First-principles data

[r2SCAN, against HSE06's band edges] HfSiO4 (Cmcm), interstitial Na: EC − ED = 0.56 eV, depth ΔE of the deepest defect level from the closer of Ec and Ev = 0.56 eV
[DFT (r2SCAN)] tetragonal MnTaSi4 (No. 123): bulk modulus B = 170 GPa
[DFT (r2SCAN)] Ti4Cu15O (P-3): maximum local magnetic moment = 0.43 μB, saturation magnetization = 0.00 T, magnitude of the spin polarisation P at the Fermi energy = 0.00 %, E(lowest non-FM order) − E(FM) = -10 meV per magnetic atom
[r2SCAN+rVV10] hexagonal InTlSe2 (No. 194): volumetric mass density = 7.44 g/cm^3, energy above the convex hull of competing phases = 17 meV per atom, E_coh = 3.25 eV atom⁻¹ [experiment: InTlSe2 (tetragonal, I4/mcm): density = 7.18 g/cm³ (single crystal, 293 K)]